Simulation summary

* TaWS4 [P-6m2]: rev-vdW-DF2 lattice parameter along the a axis 3.244 Å, length of lattice vector c 12.28 Å
* NaCl-type SnSb: PBEsol lattice parameter along the a axis 6.090 Å, density 7.073 g/cm³, average nearest-neighbour interatomic distance 3.045 Å, shortest interatomic distance d_min 3.045 Å; vs expt.: a = 6.13 Å (NaCl type), density 6.94 g/cm³ (B1)
* CdZnGeS4 [Imma]: PBE lattice parameter along the a axis 7.430 Å, cell length b 7.470 Å, length of lattice vector c 10.52 Å, density 4.307 g/cm³, average nearest-neighbour interatomic distance 2.455 Å, mean Ge–neighbor distance (6 nearest neighbors) 2.472 Å
* pyrite-type OsS2: PBE lattice parameter along the a axis 5.656 Å; vs expt.: a = 5.62 Å (erlichmanite, approximate value)
* CuSe2 [Pa-3], S substituting for Se, 12.5% S: PBEsol lattice parameter along the a axis 6.010 Å, average distance from the dopant site to its 4 nearest neighbors 2.389 Å, ΔV/V (per-atom volumes) -1.911 %
* ordered MoSe1.5Te0.5 [P3m1], W_{Mo} (next to 6 Se), substitution level 1/8: PBE+D3(BJ) lattice parameter along the a axis 3.332 Å, length of lattice vector c 12.97 Å, average distance from the dopant site to its 6 nearest neighbors 2.541 Å, ΔV/V (per-atom volumes) 0.126 %
* NbSiC2 [P6_3mc]: LDA lattice parameter along the a axis 3.161 Å, length of lattice vector c 10.97 Å
* TiO2 [Pnma], N_{O} (2-fold site), dopant: N, 6.25%: PBEsol lattice parameter along the a axis 6.035 Å, cell length b 3.772 Å, length of lattice vector c 8.856 Å, average distance from the dopant site to its 2 nearest neighbors 1.880 Å, ΔV/V (per-atom volumes) 1.492 %
* ordered In0.6Al0.4P [Cm], Sb_{P} (site 4 of 5), substitution level 1/15: PBE lattice parameter along the a axis 7.119 Å, cell length b 4.111 Å, length of lattice vector c 17.01 Å, average distance from the dopant site to its 4 nearest neighbors 2.706 Å, ΔV/V (per-atom volumes) 2.315 %
* beta1-Ni3Si: PBE lattice parameter along the a axis 3.505 Å, density 7.871 g/cm³, average nearest-neighbour interatomic distance 2.479 Å, shortest interatomic distance d_min 2.479 Å; vs expt.: a = 3.5 Å (L1_2), density 7.87 g/cm³
* cubic InN: PBEsol lattice parameter along the a axis 4.980 Å, density 6.929 g/cm³, average nearest-neighbour interatomic distance 2.156 Å, mean In–neighbor distance (4 nearest neighbors) 2.156 Å; vs expt.: a = 4.98 Å (cubic, 300 K), density 6.97 g/cm³ (cubic, X-ray)
* Pd4S [P-42_1c]: PBEsol lattice parameter along the a axis 5.100 Å, length of lattice vector c 5.544 Å; vs expt.: a = 5.115, c = 5.59 Å (tetragonal, Pd4Se type)